Simulation summary

Li₅ReO₆ (No. 12), Zn incorporated on the Li sublattice, 4g position, fractional coordinates 0, 0.32, 0, growth environment where the defect forms most readily
functional: r²SCAN with HSE06 band edges
remark: further charges may be stable
charge-state +1 formation energy (EF at the VB maximum): -2.60 eV
charge-state 0 formation energy (EF at the VB maximum): 0.06 eV

Mg₂HgTe₃ (No. 9), Mg vacancy defect, site 4a: 0.0 0.25 0.5
functional: r²SCAN+rVV10 with HSE06 band edges
remark: further charges may be stable
E(-/2-) - E_VBM: 0.93 eV
E_CBM - E(-/2-): 1.15 eV

Ag₂Al₂TeS₃(110) slab (No. 5), top layer Ag, then S, from the bulk band edges
functional: HSE06
ionisation energy: 6.09 eV

Pt2NiGe (Fmmm), (010) surface, ending in Pt2Ge2 over Ni
functional: r2SCAN
work function Φ: 4.84 eV

InAsS₄ (No. 82), As-on-In antisite defect
functional: r²SCAN+rVV10 with HSE06 band edges
no. of unpaired electrons for defect charge +2: 0.00
no. of unpaired electrons for defect charge +1: 1
no. of unpaired electrons for defect charge 0: 0.00
no. of unpaired electrons for defect charge -1: 1
no. of unpaired electrons for defect charge -2: 0.00

MgO (No. 225), O vacancy defect next to Li incorporated on the Mg sublattice
functional: HSE06
binding energy (positive means attraction) for (Li_Mg-Vac_O)⁺ formed from Li_Mg⁻ + Vac_O²⁺: 1.39 eV
binding energy (positive means attraction) for (Li_Mg-Vac_O)⁰ formed from Li_Mg⁻ + Vac_O⁺: 0.72 eV
binding energy (positive means attraction) for (Li_Mg-Vac_O)⁻ formed from Li_Mg⁻ + Vac_O⁰: 0.04 eV

In2(CN2)3 (R-3c), (11-20) surface, ending in CN4 over 2 C, from the bulk band edges
functional: r2SCAN
conduction band minimum below the vacuum level: 4.60 eV

BiRhS(100) slab (No. 198), top layer BiS, then Rh, from the bulk band edges
functional: HSE06
ionisation energy: 5.07 eV

kesterite Cu2ZnGeS4 (I-4), Cu migration by the interstitial mechanism, charge: 1, path: the easiest
functional: HSE06 on a learned potential's paths
migration energy ΔEm: 0.17 eV

RbVBr₃(101̄0) slab (No. 185), top layer half a layer of Br, then RbVBr
functional: r²SCAN+U+rVV10
site-projected magnetic moment of the outermost V atoms: 2.52 μB

hexagonal BN, interstitial Ru diffusion, charge state +1, unpaired electrons: 1
functional: HSE06
remark: If the spin changes on the way, to 3 unpaired electrons, the barrier in r2SCAN could be as low as 1.15 eV; If the spin changes on the way, to 3 unpaired electrons, the barrier in HSE06 could be as low as 1.23 eV
E_mig within the (0 0 1) plane: 1.55 eV

BaLaAgTe2S (Cmcm), (011) surface, ending in Ag over Te, from the bulk band edges
functional: HSE06
conduction band minimum below the vacuum level: 3.94 eV

Y₁₄ScIn(001) slab (No. 123), top layer 4 Y, then 4 Y and Y₂ScIn
functional: r2SCAN
work function Φ: 3.03 eV

orthorhombic Bi₂Se₃
functional: r²SCAN+rVV10
NN Bi–Se separation: 2.72 Å

NiTa2O6 (P42/mnm), (100) surface, ending in 3 O over NiTa2
functional: r²SCAN+U
change in distance of the outermost O atoms from the slab midplane on relaxation: 0.07 Å

MgCdO₂ (No. 166), Cd vacancy defect, at the defect's most favorable μ limit
functional: r²SCAN with HSE06 band edges
formation energy (EF = Eg/2): 2.15 eV